DFT results

Task: estimate the HSE06 result for MgZn3S3Te (P3m1) (-1.5% uniaxial strain along [11-20]).
Answer: theoretical lowest direct bandgap 1.249 eV